Simulation summary

- tetragonal Ti-Mn-Ag compound Ti3Mn2Ag [P4/mmm]: r2SCAN imaginary dielectric function ε_2 (interband only) at 3 eV 23, imaginary dielectric function ε_2 (interband only) at 5 eV 8.4
- tetragonal Sr-Y-Sn compound SrYSn6 [P4/mmm]: r2SCAN imaginary dielectric function ε_2 (interband only) at 0.5 eV 110, imaginary dielectric function ε_2 (interband only) at 0.75 eV 80, imaginary dielectric function ε_2 (interband only) at 1 eV 69, imaginary dielectric function ε_2 (interband only) at 1.25 eV 51, imaginary dielectric function ε_2 (interband only) at 1.5 eV 39, imaginary dielectric function ε_2 (interband only) at 2 eV 20
- fluorite-type PuH2: r2SCAN imaginary dielectric function ε_2 (interband only) at 3 eV 6.7, imaginary dielectric function ε_2 (interband only) at 5 eV 4.7
- orthorhombic Ca-Cu-In compound CaCu5In7 [Imm2]: r2SCAN imaginary dielectric function ε_2 (interband only) at 3 eV 12, imaginary dielectric function ε_2 (interband only) at 5 eV 4.7
- orthorhombic La-Rh-Ga compound La2Rh3Ga2 [Cmcm]: r2SCAN imaginary dielectric function ε_2 (interband only) at 0.5 eV 53, imaginary dielectric function ε_2 (interband only) at 0.75 eV 42, imaginary dielectric function ε_2 (interband only) at 1 eV 37, imaginary dielectric function ε_2 (interband only) at 1.25 eV 35, imaginary dielectric function ε_2 (interband only) at 1.5 eV 32, imaginary dielectric function ε_2 (interband only) at 2 eV 23
- orthorhombic RhGaGe (rhodium gallium germanide) [Ima2]: r2SCAN imaginary dielectric function ε_2 (interband only) at 0.5 eV 62, imaginary dielectric function ε_2 (interband only) at 0.75 eV 38, imaginary dielectric function ε_2 (interband only) at 1 eV 34, imaginary dielectric function ε_2 (interband only) at 1.25 eV 32, imaginary dielectric function ε_2 (interband only) at 1.5 eV 24, imaginary dielectric function ε_2 (interband only) at 2 eV 14
- tetragonal Mg-Hf-Pt compound MgHf2Pt9 [P4/mmm]: r2SCAN imaginary dielectric function ε_2 (interband only) at 0.5 eV 26, imaginary dielectric function ε_2 (interband only) at 0.75 eV 21, imaginary dielectric function ε_2 (interband only) at 1 eV 20, imaginary dielectric function ε_2 (interband only) at 1.25 eV 22, imaginary dielectric function ε_2 (interband only) at 1.5 eV 22, imaginary dielectric function ε_2 (interband only) at 2 eV 35
- tetragonal Nb2CrB2 (niobium chromium boride) [P4/mbm]: r2SCAN imaginary dielectric function ε_2 (interband only) at 3 eV 20, imaginary dielectric function ε_2 (interband only) at 5 eV 13
- orthorhombic La-Y-Ag compound La2Y3Ag3 [Immm]: r2SCAN imaginary dielectric function ε_2 (interband only) at 3 eV 7.4, imaginary dielectric function ε_2 (interband only) at 5 eV 4.5
- Mg6Ag2In [Immm]: r2SCAN imaginary dielectric function ε_2 (interband only) at 3 eV 4.7, imaginary dielectric function ε_2 (interband only) at 5 eV 1.1
- tetragonal Ta-Pd-Cu compound TaPd6Cu [P4/mmm]: r2SCAN imaginary dielectric function ε_2 (interband only) at 3 eV 19, imaginary dielectric function ε_2 (interband only) at 5 eV 5.4
- tetragonal Zr-Rh-In compound ZrRh5In2 [I4/mmm]: r2SCAN imaginary dielectric function ε_2 (interband only) at 3 eV 18, imaginary dielectric function ε_2 (interband only) at 5 eV 7.8